Calculations on one helium atom captured by a single vacancy in Ir in Fm-3m, cubic with RPBE on rescaled r²SCAN geometries (remark: not checked against measurements) yield a log₁₀(N_vac/N_host) for a trapped He fraction of 0.5 at T = 100 °C of -65.2, a log₁₀(N_vac/N_host) for a trapped He fraction of 0.5 at T = 400 °C of -35.6 and a log₁₀(N_vac/N_host) for a trapped He fraction of 0.5 at T = 800 °C of -21.8.